Simulation summary

1. a free-standing (-111) film of 6 cation layers cut from monoclinic (P21/c) HfO2, bare, doped with 2 Lu for Hf and 1 O vacancy per 44 Å² cell, dopants in the second cation layer: LDA on r²SCAN+rVV10 geometries (remark: the same calculation in r2SCAN+rVV10 missed its lab check) segregation energy from the film's middle (negative if favorable) -0.265 eV per Lu